hybrid DFT (HSE06) predicts that a neutral Ga vacancy (VGa) (site 3 of 4) in rhombohedral Ga₄BAs₅ [R3m, rhombohedral] (70-atom supercell, elemental reference states) (remark: doubtful: it includes the strain energy of another functional's geometry) has a defect formation energy of 3.8 eV.
DFT (PBEsol) predicts that the (001) surface of monoclinic Sr₂O₅I [C2, monoclinic] (5.6 Å thick) has a specific surface energy of 0.5 J m-2.
hybrid DFT (HSE06) gives the (001) surface of orthorhombic Ga₅AuTi₆ [Immm, orthorhombic] (5.9 Å thick) (remark: doubtful: it includes the strain energy of another functional's geometry) a specific surface energy of 1.7 J m-2.
BLYP gives the (110) surface of YCrO4 [I41/amd] (7.5 Å film) a WF of 4.5 eV.
PET-OMat-S (machine-learned potential) gives Pb4SnSSe4 [I4/m] a heat of formation of -0.5 eV per atom.
r2SCAN+D3(BJ) predicts that O substituting for Si in beta-MoSi2 [P6222] (1 in 18) has a substitution energy E_sub of 1.5 eV.
hybrid DFT (HSE06) predicts that the (010) surface of orthorhombic BiGa₂SbO₈ [Cmmm, orthorhombic] (10.0 Å thick) has a calculated band gap of 2.1 eV.
DFT (PBEsol) gives a neutral Zr-on-Ti antisite defect (ZrTi) in a sheet of ordered Zr₀.₂₅Ti₀.₇₅Se₂ (36-atom supercell, elemental reference states) a defect formation energy of -0.5 eV.